First-principles data

crystal, system, theory, remark, indium-115 quadrupolar coupling C_Q [MHz]
amorphous InGaZnO₄, "In atom (bonded to 6 O; 3.49 Å from the defect) at an O vacancy holding one H (charge +1; as H on metal; the missing O was bonded to 1 In, 1 Ga and 2 Zn; nearest metals Ga at 1.9 Å, In at 2.3 Å, Zn at 2.6 Å, Zn at 3.1 Å and In at 3.6 Å)", LAK on r²SCAN geometries, "such values missed their lab check, which had only other elements; a learned potential made the glass; includes a lasting rearrangement of the glass", -174